Computed values

According to DFT (PBEsol), rhombohedral In₆AlP₃As₄ (R3m) has a formation enthalpy of -0.1 eV/atom.
According to r2SCAN meta-GGA, trigonal CaScMn₂Ge₂ (P3̄m1) (parallel spin alignment) has a magnetization M of 1.2 μ_B/atom.
According to r2SCAN meta-GGA, Ga4NAs3 (Cm) (at 5 GPa) has a mean atomic volume of 19 Å³ per atom.
At the revTPSS level, Ta2CrFe (Fm-3m) shows an electronic density of states near the Fermi level (within about 0.4 eV) of 0.586 states/eV per atom.
At the PET-MAD-S 1.6 (machine-learned potential) level, Cu4Sc4Se7S (Imm2) shows a formation enthalpy of -1.2 eV/atom.
According to DFT (PBEsol), orthorhombic SnPtS₄ (Pma2) has a formation enthalpy of -0.5 eV/atom.
At the r2SCAN+D3(BJ) level, triclinic C₁₀H₇Sb₃ (P1̄) (pressurized to 1.5 GPa) (remark: without LO-TO splitting) shows a highest-frequency Γ mode without LO–TO splitting of 3182 cm^-1.
According to r2SCAN+D3(BJ), triclinic C₁₈H₁₀Cl₂O₂S₂ (P1̄) (pressurized to 3 GPa) has a harmonic mean of the directional hole effective masses of 3.040 m_0.
At the r2SCAN meta-GGA level, rhombohedral In₂Al₃P₅ (R3m) shows a mean atomic volume of 22 Å³ per atom.
At the PET-OMat-S (machine-learned potential) level, monoclinic AuSnAs (C2) shows a mean atomic volume of 26 Å³ per atom.
According to HSE06 hybrid DFT, monoclinic Ti₃TaNb₂GeSi₂ (Cm) has a calculated energy band gap of 0.0 eV.
At the PET-MAD-S 1.6 (machine-learned potential) level, hexagonal La₆CuAgAl₆Si₄ (P6̄2m) shows a polycrystalline shear modulus in the Voigt-Reuss-Hill approximation of 24.27 GPa, a Hill-averaged Young's modulus of 64.81 GPa, a single-crystal elastic constant C11 of 76.15 GPa, a single-crystal elastic constant C12 of 56.12 GPa, a single-crystal elastic constant C13 of 52.79 GPa and a single-crystal elastic constant C33 of 126.5 GPa.